DFT results

r2SCAN meta-GGA predicts that tetragonal CaTiPt₂ [P4/mmm] has an optical dielectric constant (real part, 633 nm) of -0.06 and an ε″(633 nm) of 18. r2SCAN meta-GGA predicts that tetragonal Mg₂HfRh₅B₂ [P4/mbm] has a mean atoms-in-molecules (AIM) basin volume for Mg of 5.5 Å3, a mean atoms-in-molecules (AIM) basin volume for Hf of 12.4 Å3, a mean atoms-in-molecules (AIM) basin volume for Rh of 19.4 Å3 and a mean atoms-in-molecules (AIM) basin volume for B of 7.7 Å3. r2SCAN meta-GGA predicts that monoclinic FeNi₄Al [C2/m] has a d_NN(Fe–Ni) of 2.45 angstrom, a d_NN(Ni–Al) of 2.46 angstrom and a nearest-neighbour Ni–Ni distance of 2.46 angstrom. r2SCAN meta-GGA predicts that BaLa2RuO7 [P21/c] has a computed band gap of 0.16 eV. r2SCAN meta-GGA predicts that La3AgSiS7 [P63] has a single-crystal elastic constant C11 of 109 GPa, a single-crystal elastic constant C12 of 38.1 GPa, a single-crystal elastic constant C13 of 47.1 GPa, a single-crystal elastic constant C33 of 117 GPa and a single-crystal elastic constant C44 of 33.3 GPa. r2SCAN+U gives monoclinic MgV₄O₈ [Pm] an electron DOS mass m_de of 11 mₑ, an effective DOS N_c (T = 300 K) of 8.6e+20 cm⁻³, an energy offset of the next same-spin conduction band of 0.00 eV, an energy separation to the opposite-spin conduction band minimum of 0.94 eV, an effective mass (holes) of 2.5 mₑ and an effective hole mass for density of states calculations of 2.6 mₑ. r2SCAN meta-GGA predicts that orthorhombic Sc₄Ga₃Ge [Pmm2] has a net magnetic moment μ of 0.06 μB/atom. r2SCAN+rVV10 predicts that monoclinic CH₆MnN₁₀ [P2₁/c] has a single-crystal elastic constant C46 of -1.8 GPa. r2SCAN+U+rVV10 predicts that rhombohedral Cs₃HgMn₂Br₉ [R3m] has an electron effective mass m* of 0.56 mₑ. r2SCAN meta-GGA gives orthorhombic CaZn₃Si [Imma] a nearest-neighbour Zn–Zn distance of 2.42 angstrom, a d_NN(Zn–Si) of 2.44 angstrom and a d_NN(Ca–Si) of 3.08 angstrom. r2SCAN meta-GGA predicts that orthorhombic Cu₆Zn₆Sn [Immm] has a main component V_zz of the EFG tensor at Sn of 2.66 ×10²¹ V/m² and an EFG asymmetry parameter η at the Sn site of 0.27. r2SCAN meta-GGA predicts that orthorhombic BaPdPtGa₃ [Cmcm] has a n(Ba 5p) per atom summed over filled states of 5.9, a mean energy of the filled barium 5p states measured from the Fermi level of -13.96 eV, a n(Pd 4d) per atom summed over filled states of 9.3, a mean energy of the filled palladium 4d states measured from the Fermi level of -3.67 eV, a n(Pt 5d) per atom summed over filled states of 9.0 and a mean energy of the filled platinum 5d states measured from the Fermi level of -3.78 eV.